Simulation summary

Formula	Symmetry	Case	Theory	Remark	γ$_{surf}$ [J/m²]	experimental value
Co2AgCu	I4/mmm	(100) surface, 7.1 Å film	HSE06	doubtful: it includes the strain energy of another functional's geometry	1.18	-
SnPtO4	I41md	(110) surface, 6.9 Å film	r2SCAN	-	1.78	-
CdO (cadmium oxide)	#140	(101) surface plane, 8.0 Å thick film	rev-vdW-DF2	doubtful: it includes the strain energy of another functional's geometry	0.76	CdO (Fm-3m): mean surface energy = 0.5 J/m² (rough surface enthalpy from heat of dissolution of powder, heat of solution calorimetry)
ThPt$_2$B$_2$C	#139	(100) surface plane, 5.7 Å thick film	r2SCAN	-	2.13	-
NbMo$_2$	#139	(001) surface plane, 19.1 Å thick film	LDA	doubtful: it includes the strain energy of another functional's geometry	4.08	-
Sc$_3$AgAl$_3$Ge$_2$	#189	(10$\bar{1}$0) surface plane, 5.8 Å thick film	r2SCAN	-	1.22	-
scheelite-type yttrium orthovanadate	-	(101) surface plane, 4.6 Å thick film	PBEsol	-	0.72	-
FePd$_2$Ni$_6$	#12	(100) surface plane, 10.2 Å thick film	r2SCAN	-	2.61	-
Sc$_4$PdNi$_3$	#166	(10$\bar{1}$0) surface plane, 6.5 Å thick film	r2SCAN+rVV10	doubtful: it includes the strain energy of another functional's geometry	1.81	-
BaAuO2	P63/mmc	(11-20) surface, 4.2 Å film	r2SCAN	-	0.42	-
Lu$_2$O$_2$Se (lutetium oxyselenide)	#194	(11$\bar{2}$0) surface plane, 3.7 Å thick film	PBEsol	-	0.99	-
IrNi$_5$	#8	(010) surface plane, 5.1 Å thick film	r2SCAN	-	2.49	-
Zr$_3$FeCu	#12	(110) surface plane, 9.1 Å thick film	MS-B86bl	doubtful: it includes the strain energy of another functional's geometry	1.92	-
Y$_2$AgSe	#63	(001) surface plane, 4.1 Å thick film	PET-OMat-S (machine-learned potential)	-	0.94	-
AuAg8	I4/mmm	(110) surface, 18.2 Å film	r2SCAN	-	1.04	-
VTa2NbC4	R-3m	(11-20) surface, 7.7 Å film	r2SCAN	-	3.39	-